Simulation summary

1. Ca2PbBr6 [C2/m], -1.2% biaxial strain in the (001) plane: RS-DDH+SOC calculated E_gap 4.60 eV
2. Tl2BaSn2Te4 [C2/m], uniaxial strain ∥ [010]: -3%: HSE06 calculated E_gap 0.57 eV
3. AsSe2 [P2_1]: DD-r²SCANH calculated E_gap 1.31 eV
4. Y3Fe2Hg [P4/mmm]: LDA (remark: not the ground state) calculated E_gap 0.00 eV
5. YZr3 [P-6m2]: HISS+SOC calculated E_gap 0.00 eV
6. LuTaN2O [Pmc21]: HSE06 calculated E_gap 2.54 eV
7. In3GaP2Sb2 [Cm]: r2SCAN calculated E_gap 0.00 eV
8. Fe3PtPd2 [Cmmm]: HSE06 (remark: doubtful: it relaxed to a cell whose proportions differ from the given one's by over 8%) calculated E_gap 0.00 eV
9. TiTaCr4 [F-43m], +1% biaxial strain in the (110) plane: HSE06 calculated E_gap 0.00 eV
10. delta-Pd2Al3: HISS calculated E_gap 0.00 eV
11. Ti2ZnPb [P4/mmm], lattice fixed to that of Ti2ZnGa: HSEsol calculated E_gap 0.00 eV
12. Hf2Zr3MoN6 [P-62m]: PBEsol+DMFT calculated E_gap 0.00 eV
13. InGaAsSb [I2_12_12_1]: HISS calculated E_gap 0.58 eV
14. V2Pd2C [R-3m]: HSE06 calculated E_gap 0.00 eV
15. Hf2ZrC2N [I4mm]: HSE06 calculated E_gap 0.00 eV
16. La3RuZn2 [P4/mmm]: LAK calculated E_gap 0.00 eV